First-principles data

- MgCdSi2P4 [I-4]: r2SCAN, of the electrons alone, at long wavelengths refractive index (RI) 2.940, birefringence 0.011
- CuHg2AlS4 [No. 121]: r2SCAN bulk modulus 70 GPa
- NaGaO2 [Pna21]: HSE06 calculated VBM–CBM gap 4.66 eV
- MnAuSn [No. 216]: phonons alone in PBEsol, with the spins held in order, at 300 K phonon-limited electrical resistivity at 300 K 10.65 μΩ cm
- Sr2VO4 [I4/mmm]: r2SCANh ΔE_f -3.08 eV per atom
- La6MoO12 [R-3]: r2SCAN+rVV10 shear elastic modulus 54 GPa, Young modulus 144 GPa
- Mg2OSe [Pmmn]: r2SCAN net magnetic moment μ 0.00 μB per atom
- ordered CdSe0.25S0.75 [No. 31]: Boltzmann equation in the hybrid HSE06 fractional contribution of the wave-like channel to κ_ph at T = 300 K (BTE, HSE06 force constants) 1.31 %, lattice thermal conductivity anisotropy ratio κ_max/κ_min at 300 K (BTE, HSE06) 1.15, κ_L along the lowest-κ direction at 300 K (HSE06, BTE) 9.96 W/m·K, mean frequency-normalised phonon linewidth at 300 K from HSE06 Boltzmann transport 1.52 %, HSE06-BTE ⟨κ_l⟩ at 300 K 10.58 W/m·K, average lattice thermal conductivity at 300 K for a grain size of 20 nm (HSE06) 1.74 W/m·K
- ordered Bi2Te2.5S0.5 [No. 8]: r2SCAN+rVV10 average volume per atom 33.8 Å^3/atom
- ilmenite-type AgSbO3: DD-r2SCANH with spin-orbit coupling DD-r2SCANH minimum direct gap minus fundamental gap 0.02 eV
- ordered Mg0.5Cd0.25Zn0.25Se [No. 121]: Boltzmann equation in r2SCAN+rVV10 lattice thermal conductivity anisotropy ratio κ_max/κ_min at 300 K (BTE, r2SCAN) 1.21, lowest directional κ_L at 300 K (r2SCAN, phonon BTE) 6.27 W/m·K, mean relative phonon linewidth at 300 K (dispersion-corrected r2SCAN) 0.9 %, orientation-averaged phonon thermal conductivity at 300 K from r²SCAN Boltzmann transport calculations 7.16 W/m·K
- SrTh2Te5 [No. 14]: r2SCAN+rVV10 average volume per atom 33.6 Å^3/atom
- Ge2As2Te5 [No. 164]: rev-vdW-DF2 crystallographic density D_x 6.23 g cm⁻³, decomposition energy ΔE_d (compound minus competing phases) 7 meV/atom; vs measured: density 6.3 g/cm³ (trigonal, X-ray density)
- Mg2InPN4 [No. 31]: AMSET without the carriers' screening of phonons (r2SCAN's bands fitted to HSE06's, with spin-orbit coupling) ratio of POP to total scattering rate for holes in the pristine crystal at T = 900 K 84 %, AMSET p-type PF_best/PF_worst at 900 K and the optimal doping for the best axis 5.9, (S²σ)_max for hole doping along the highest-PF axis (AMSET, T = 900 K) 5.6 μW/(cm K²), AMSET-predicted p-type electrical conductivity at a carrier density of 10¹⁹ cm⁻³ and T = 900 K 2 S/cm, hole mobility at p = 10¹⁹ cm⁻³ and 900 K (AMSET) 1 cm²/(V s)
- Ba2Ti5O9 [No. 123]: r2SCAN+rVV10 majority-minus-minority spin polarisation of the current -19 %, r.m.s. velocity on the Fermi surface 2.01 10⁵ m/s, smallest principal plasma frequency 1.05 eV, electron mean free path–resistivity product λρ_0 57.7 10⁻¹⁶ Ω m², resistivity–mean free path product along the most favorable axis 48.1 10⁻¹⁶ Ω m², resistivity scaling figure of merit ρ_0 × λ (worst axis) 96.3 10⁻¹⁶ Ω m²
- BaCa2Ge4 [No. 71]: Meep, on r2SCAN ER of the wire-grid polarizer (WGP) at 365 nm 29.7 dB, transmission of the wire grid at 365 nm 65 %
- ordered GaSb0.875As0.125 [No. 216]: r2SCAN+rVV10 bulk modulus 57 GPa
- Lu2ZrO5 [No. 63]: Boltzmann equation in r2SCAN fractional contribution of intermode tunnelling to κ_ph at T = 300 K from the phonon Boltzmann equation in r2SCAN 2.35 %, lattice thermal conductivity anisotropy ratio κ_max/κ_min at 300 K (BTE, r2SCAN) 1.59, lowest directional κ_L at 300 K (r2SCAN, phonon BTE) 8.73 W/m·K, mean relative spectral width of the phonon modes at 300 K from Boltzmann transport theory at the r²SCAN level 1.67 %, orientation-averaged phonon thermal conductivity at 300 K from r²SCAN Boltzmann transport calculations 11.81 W/m·K, r2SCAN orientationally averaged lattice thermal conductivity κ_lat for 20 nm grains at 300 K 3.74 W/m·K
- Pd2InSe3 [No. 164]: r2SCAN bulk modulus 56 GPa
- ScMgIn [P-62m]: r2SCAN+rVV10 ΔE_f -0.37 eV per atom
- (1 0 5)-oriented Mn3Co4Al surface [No. 139]: r2SCAN surface energy γ 2.53 J m-2
- ZrMn4Al8 [No. 139]: r2SCAN ΔE_f -0.34 eV per atom
- NdMn6Ge6 [No. 191]: r2SCAN (remark: 4f moments left out; the magnetic order is undecided) largest local moment 2.51 μ_B, magnetization 0.00 T, spin polarization ratio at the Fermi energy (absolute value) 0.00 %, energy advantage of parallel spin alignment over the best alternative arrangement -14 meV per magnetic atom
- BaLaCuTe3 [No. 62]: r2SCAN+rVV10 ΔE_f -1.53 eV per atom
- Pd5In3 [No. 55]: r2SCAN net magnetic moment μ 0.00 μB per atom
- CuBe2GaSe4 [No. 121]: HSE06 average volume per atom 19.5 Å^3/atom
- K5Bi2As2 [No. 12]: r2SCAN+rVV10 ω_p,a 0.52 eV, ω_p (E ∥ b) 1.87 eV, plasma energy along the c direction 0.68 eV, maximum plasma frequency over all directions 1.87 eV
- wurtz-stannite Li2CdSnS4: r2SCAN BTE-calculated LTC along the a axis at 300 K using r2SCAN 7.81 W/m·K, r2SCAN lattice thermal conductivity κ_L in the b direction at 300 K from the phonon Boltzmann equation 3.32 W/m·K, lattice contribution to the c-axis thermal conductivity at 300 K from Boltzmann transport theory at the r2SCAN level 5.70 W/m·K, r2SCAN BTE mean free path Λ_50 at 50% thermal conductivity accumulation at 300 K 89.4 nm, r2SCAN-BTE orientationally averaged lattice thermal conductivity at 300 K in the isotopically pure limit 5.78 W/m·K, relative weight of four-phonon processes in the scattering of heat-conducting phonons at 300 K (r2SCAN Boltzmann transport) 12.0 %
- Sr18Ni13O42 [P1]: r2SCAN+U (remark: the magnetic order is undecided) net magnetic moment μ 0.05 μB per atom
- CsRb2LuTe3 [No. 12]: HSEsol calculated VBM–CBM gap 2.93 eV
- Cr5Se8 [No. 12]: r2SCAN median-to-maximum ratio of the plasma frequencies along the three principal axes 0.96, planar-surface α_s 64 %, visible light transmittance of a film 10 nm thick 42 %, −ε_1/ε_2 at 633 nm 0.00, optical reflectance for 633 nm light 34 %, ΔR between polarizations at 633 nm 4 points
- NbNi5Cu2 [No. 139]: r2SCAN bulk modulus 208 GPa